formula & space group & system & method & remark & result \\
\hline
surface dissociation step CH₂CCHCCH₂* + * → CH₂CCHCCH* + H* on Al/Rh-terminated RhAl(110) & - & - & rev-vdW-DF2 & the barrier may be far too high, as the path may not begin at the reactant's lowest pose & d(C–H) at the transition state for the bond being cleaved 1.59 Å; TS imaginary mode frequency with a frozen slab (absolute value) 787 cm^-1; net atomic Bader charges summed over the adsorbate in the transition state -1.47 e; ZPE difference between transition state and initial state -0.15 eV \\
gaseous Si(OSiH3)⁻ & - & triplet, anion of: (siloxo)silicon & ωB97X-D3(BJ) & - & central Si partial charge (Hirshfeld) -0.53 e; Hirshfeld charge on the siloxo ligand -0.47 e; Hirshfeld spin population on the central Si atom 1.75; Hirshfeld spin population on the siloxo ligand 0.25 \\
fluorine-passivated wurtzite ZnO(101̄0) with 11.9 fluorine atoms per nm² & - & ligand transfer F* + SiCl(CH3)3 → Cl* + SiF(CH3)3, which hands Cl to a top Zn atom (originally bonded to 4 F and 1 O), 1.34 nm² slab cell & transition-state theory on r²SCAN+rVV10 & this method missed its lab check on barriers; the surface is metastable, as it has a lower form & common logarithm of the elementary-step rate constant in s⁻¹ at 150 °C, referenced to the adsorbed state 4.7; common logarithm of the elementary-step rate constant in s⁻¹ at 250 °C, referenced to the adsorbed state 6.1; common logarithm of the elementary-step rate constant in s⁻¹ at 350 °C, referenced to the adsorbed state 7.1 \\
diamond cubic Si & Fd-3m & S on Si's site, charge +2 & PBEsol & from a small supercell, whose images affect the defect strongly & diagonal element of the isotropic on-site force-constant matrix of S 6.5 eV/Å² \\
ScF₃(100) slab at its fivefold-coordinated site & - & reaction Sc* + 3 F* + 2 Sn(acac)2(g) → Sc vacancy + ScF(acac)2(g) + 2 SnF(acac)(g) at a top Sc atom (originally bonded to 5 F), 1.62 nm² slab cell & r²SCAN+rVV10 & this method missed its lab check on which materials etch; the vacancy's form may be peculiar to r2SCAN+rVV10 & net reaction energy per atom removed 3.76 eV \\
pristine (0001) facet of α-phase Al₂O₃ & - & surface O atom (bonded to Al, and to Hf of the adsorbate; 2.1 Å above the adsorbate-free surface's top heavy atom) beside the adsorbed product of the step HfCl3* → HfCl2* + Cl* (earlier: HfCl4 dissociates at its bond to Cl), adsorbed at a surface density of 0.73 × 10¹⁴ per cm² & PBEsol ΔSCF on r²SCAN+rVV10 geometries & its lab check passed, but had no case like this; the product may have lower forms & O 1s core-level binding energy (CLBE, from the surface's pre-adsorption vacuum level, aligned to one measured peak) 535.74 eV; O 1s binding energy shift relative to the substrate peak 0.28 eV \\
second intermediate in the aqueous cleavage of the Si-N bond of Si(NH2)2-NH in the ring Si(NH2)2NH(SiH2NH) (a cluster model of silicon nitride) by HF with H3O⁺ & - & 3 further explicit waters, etchant at 1 mol/L, its parts already together, associative path; at this point: adduct & B3LYP-D4/C-PCM & - & Si(central)–N(leaving) bond length 2.099 Å; internuclear separation R(Si–F) of the new bond 1.675 Å; ∠(new ligand–central atom–leaving group) 174 ° \\
rock-salt MgO with 2 Be for Mg in 16 formula units & - & one quasi-random cell, (111) film at -2% biaxial strain, space group P1, pseudocubic axes a ≤ b ≤ c & LDA & the same calculation in PBEsol on the r2SCAN+rVV10 structure missed its lab check & high-frequency dielectric constant along a 3.14; ion-clamped dielectric constant along b 3.12; high-frequency dielectric constant along c 3.13 \\
clean (111) surface of rhodium & - & O atom (bonded to H and C) of intact adsorbed acetic acid, adsorbed at a surface density of 1.01 × 10¹⁴ per cm² & r²SCAN+rVV10 & - & length of the O–H bond 1.01 Å; length of the O–C bond 1.31 Å; height above the topmost non-hydrogen atom of the adsorbate-free surface 3.0 Å \\
interstitial H in amorphous InGaZnO4 (cooled at 270 K/ps) & - & mean over sites & HSE06 (relaxed in HSE06) & a learned potential made the glass; not checked against measurements; some of its traps are shallow in r2SCAN, and may ionise in a larger cell & ΔE(hydride → OH beside 2 trapped e⁻, q = -1) -0.50 eV \\
clean (110) surface of Mo & - & reaction WCl4* → WCl3* + Cl* (further dissociation; following WCl5 → WCl4* + Cl*; the grafted W is bonded to four Mo of the surface), in-plane supercell area 1.12 nm² & r²SCAN+rVV10 & - & ZPE correction to the barrier 0.00 eV \\
amorphous Al2O3 on amorphous InGaZn4O7 & - & O atom (bonded to 2 Al at 1.84 to 1.85 Å and 1 In at 2.13 Å; 3.7 Å from the defect's centre; 1.6 Å into the amorphous Al2O3 from the interface) at an O vacancy with added 2 H (charge +4; 0.3 Å into the amorphous InGaZn4O7 from the interface) in a stack & PBEsol ΔSCF on HSE06 geometries & atoms' shifts narrowly missed their lab check; one small model of the interface; includes a wider rearrangement of the stack; atoms move off their sites; the passivant doesn't stay bonded at the defect; includes this model's interface dipole & core-level shift (CLS) of O 1s from its mean binding energy inside the pristine (defect-free) amorphous InGaZn₄O₇ 1.02 eV; O 1s ΔBE (initial-state part, ref. mean BE inside a-InGaZn₄O₇ without the defect) 0.25 eV; O 1s final-state shift, referenced to the mean peak position in the interior of the pristine amorphous InGaZn₄O₇ 0.77 eV \\
a-SiCN:H with 21 at.% H (modeled as Si₄₆N₃₂C₂₆H₂₈) & - & reaction Si-H + NH3 → Si-NH2 + H2 of one molecule with one Si-H bond, at a representative 1.49 Å Si–H bond, with the attacked Si coordinated by 1 H, 1 N and 2 C, and the leaving H by 1 Si & r²SCAN+rVV10 & this method missed its lab check on reaction energies; the glass is a bond-switching model; other bonds change too; this glass's gap and easiest reactions may be those of defects & energy of reaction (referenced to the free gas and pristine glass, with the byproduct desorbed to the gas phase, negative when favorable) -0.11 eV \\
O vacancy with added H near the interface of SiO2 on the polar faces of 4H-SiC & - & in a-SiO₂ 0.9 Å from interface 1, the Si-face 4H-SiC(0001)/a-SiO₂ interface & HISS & one site in one model; the passivant doesn't stay bonded at the defect; the same calculation in HSE06 missed its lab check & ε(+1/0) − E_VBM, 4H-SiC 1.88 eV; ε(0/-1) − E_VBM, 4H-SiC 3.07 eV \\
α-cristobalite SiO₂(101) with a single-silanol density of 4.9 × 10^14 cm⁻² & - & etch step (*O)2Si(OH)2 + H3PO4(g) → (*O)Si(OH)2(OPO(OH)2) + *OH (H3PO4 breaking the Si-O back bond; once the site has reacted with 1 H2O), 1.63 nm² slab cell & HSE06-D3(BJ)//r²SCAN+rVV10 & r2SCAN+rVV10 missed its lab check on barriers; a higher saddle may lie on the way; the saddle may be that of another motion & intrinsic activation energy (relative to the adsorbed reactant) 1.34 eV; transition-state energy relative to the separated reactants -0.21 eV; reverse activation energy 0.63 eV \\
alpha-germanium & - & Rh substitutional, chemical potentials referenced to the elemental phases & rev-vdW-DF2 with HSE06 band edges & an unsure finite-size correction; not checked against measurements & ΔHf (EF = E_VBM + Eg/2) 0.53 eV; defect charge state q (EF at midgap) -1 e \\
octafluorocyclobutane adsorbed on β-Si3N4(0001) with 6.0 NH2 and 6.0 NH per nm² & - & coverage 0.67 per nm², intact & r²SCAN+rVV10 & - & E_def(surface) 0.06 eV; deformation energy of the adsorbate 0.02 eV; interaction term of the adsorption energy, with adsorbate and surface in their deformed geometries -0.47 eV; nonlocal dispersion contribution to the adsorption energy -0.37 eV \\
Co–Pb pair (neutral atoms, isolated) & - & collision treated classically, repulsive wall only, lowest state found, as a function of relative translational energy & scalar-relativistic CCSD(T) & not checked against measurements; less sure, as one determinant describes the pair poorly & transport cross-section σtr at E = 100 eV 4.76 Å²; transport cross-section σtr at E = 300 eV 3.03 Å² \\
Si-terminated TaSi₂(101̄2) with one Ta atom 0.8 Å below the surface replaced by O & - & optimized geometry has O off its nominal site & rev-vdW-DF2 & a host atom moved far off its site; metastable, as a structure with a displaced host atom lies lower & vertical offset of O above the highest atoms of the clean substrate 0.33 Å; deviation of the oxygen atom from the regular lattice position 1.30 Å; shortest d(O–Si) 1.70 Å; QTAIM charge of O -1.57 e; largest shift in a host atom's position 1.33 Å \\
dissociation step *RuH₂(PF₃)₂ → *RuH₂(PF₃) + *PF₃ on the (0001) facet of Ru & - & - & r²SCAN+rVV10//rev-vdW-DF2 & this method puts whole depositions too far uphill; a ligand is bound by another atom than usual & reaction energy with each species adsorbed separately 0.05 eV \\
amorphous multicomponent oxide with In, Ga and Zn cations in a mole ratio of 1:3:6 & - & Zn atom (bonded to 5 O at 1.93 to 2.43 Å), pristine structure from quench run 3 & r²SCAN & such values missed their lab check; a learned potential made the glass & zinc-67 quadrupolar coupling C_Q -23.7 MHz; EFG tensor asymmetry 0.56 \\
Mo((CH3)3CN)2(CH3NCH2)(N(CH3)2) adsorbed on Mo/N-terminated β-Mo2N(001) & - & - & rev-vdW-DF2 & this method missed its lab check; the program warned about an electronic state & ΔE_form (ref. Mo(s), CH₄(g), NH₃(g), H₂(g)) 5.43 eV \\
amorphous multicomponent oxide with In, Ga and Zn cations in a mole ratio of 10:1:1 & - & In atom (neighbours O at 2.19, 2.20, 2.21, 2.22, 2.24 and 2.33 Å; nearest metal Zn at 3.02 Å; 4.65 Å from the defect) at an O vacancy (charge +1; the missing O was bonded to 3 In and 1 Zn; nearest metals In at 2.2 Å, In at 2.2 Å, Zn at 2.7 Å, In at 2.8 Å and Zn at 3.7 Å) & LAK on r²SCAN geometries & a learned potential made the glass; this form is never the stable one in HSE06 & s contribution to the local spin moment in the PAW sphere 0.004 electrons; p-orbital spin population in the atom's PAW sphere 0.004 electrons; net spin of d character in the atom's projector augmented-wave sphere 0.002 electrons \\
reaction VO(OH)₂(g) + e⁻ → VO(OH)⁺(g) + OH⁻(g) + e⁻ & - & - & r²SCAN-D4//ωB97X-D3(BJ) & not checked against measurements; an electronic state is unsure & 0 K thermochemical threshold energy 11.24 eV \\
monoclinic HfO2 & P21/c & Sc on Hf's site, net spin 2 μB at charge +1 and 1 μB at charge 0 & HISS & the same atoms are lower as another defect; the host itself traps this carrier about as well; this method missed its lab check & transition level ε(+1/0) measured from the VBM 0.80 eV; transition level ε(+1/0) measured down from the CBM 5.78 eV \\
gas-phase reaction Al(hfac)Cl2 → AlCl2 + hfac & - & hfac: hexafluoroacetylacetonate & RPBE//PBE0-D3(BJ) & not checked against measurements & heat of reaction, ΔH, at 298 K 492.0 kJ mol⁻¹ \\
CHNH₂* dissociation to CHNH* and H* on Mo/Si-terminated t-MoSi₂(110) & - & - & r²SCAN+rVV10//rev-vdW-DF2 & not checked against measurements & reaction energy with each species adsorbed separately -0.64 eV \\
gaseous OsI4 & - & name: osmium tetraiodide & ωB97M-V//ωB97X-D3(BJ) & not checked against measurements & vertical ionization potential 8.24 eV; adiabatic electron affinity Eea 3.58 eV \\
cubic boron phosphide & - & Li interstitial, 1E20 defects/cc, defect charge +1, free-carrier scattering off & r²SCAN + T-matrix and Boltzmann transport & this method missed its lab check on dopants that give free carriers & phonon thermal conductivity at 200 K 658 W/m·K; phonon thermal conductivity at 400 K 259 W/m·K; phonon thermal conductivity at 600 K 165 W/m·K \\
bare Pnma-NiSi(010) (shortest cell edge along b) & - & F atom (in C4F6, which has no bond to the surface; bonded to C; F-C 1.30 Å; one of 2 alike) of reacted octafluorocyclobutane (split into C4F6 (with no bond to the surface) and 2 × F (on Si)), adsorbed at a surface density of 0.89 × 10¹⁴ per cm² & r²SCAN ΔSCF on r²SCAN+rVV10 geometries & not checked against measurements; the thin slab distorts; the surface is metastable, as it has a lower form; other products may be lower & initial-state F 1s chemical shift referenced to C-bonded F in the free C₄F₈ molecule, after adding the surface's pre-adsorption work function 0.40 eV \\
4H-silicon carbide & - & substitutional Ba on the Si site, 4H polytype, quasicubic silicon site, -2 charge state, defect density 1 × 10²⁰ cm⁻³, without phonon-electron scattering & PBEsol (partly with r²SCAN force constants) + T-matrix and Boltzmann transport & the same calculation in r2SCAN missed its lab check on dopants that give free carriers; the defect's scattering is probably a little low; from a small supercell, whose images affect the defect strongly & phonon thermal conductivity normal to the c-axis at room temperature 121 W/m·K; lattice thermal conductivity along the c axis at room temperature 111 W/m·K \\
wurtzite-type GaN with lutetium substituted on 16.7% of the cation sites & - & (0001) thin film, in-plane biaxial strain -3%, one Ga₄₀Lu₈N₄₈ quasirandom supercell, homogeneous ferroelectric switching along the path through the planar h-BN-like configuration & HSE06 on r²SCAN+rVV10 geometries & - & calculated bandgap (at the transition state) 2.45 eV \\